DFT results

Compound & System & Method & Remark & Infrared intensity (per cell, summed over both in-plane directions) [km/mol] \\
\hline
Si(100)-(2×1), with one H on each dimer atom & band of the N-C stretch of CH2 bonded to C and N (mixed with the N-C stretch of CH3 bonded to N; skeletal bend at Si bonded to N and three Si; one mode per cell) at the reacting site after the step Si-H* + Hf(NEtMe)4 → Si-NEtMe* + HfH(NEtMe)3, 1.2 nm² cell & DFT-PBEsol & not checked against measurements; the product may have lower forms; rough, from few k-points & 160 \\
SiO2 (amorphous, surface OH: 4.1 nm⁻²) & band of the antisymmetric Hf-Cl stretch of Cl bonded to Hf (one mode per cell) at the reacting site before the step O-H* + O-HfCl3* → (O)2HfCl2* + HCl (earlier: HfCl4 binds at O-H and loses Cl as HCl), computational cell 1.5 nm² in area & DFT-PBEsol & not checked against measurements; one small patch, and a learned potential made the glass; less sure, as it couples to atoms that were held; rough, from few k-points & 35 \\
(0001)-oriented β-Si3N4 with 6.0 NH2 and 6.0 NH surface species per nm² & band of the bend of NH bonded to two Si (one mode per cell) at the reacting site before the step N-H* + SiH3(NiPr2) → N-SiH3* + HNiPr2, computational cell 1.5 nm² in area & DFT-PBEsol & not checked against measurements; rough, from few k-points & 200 \\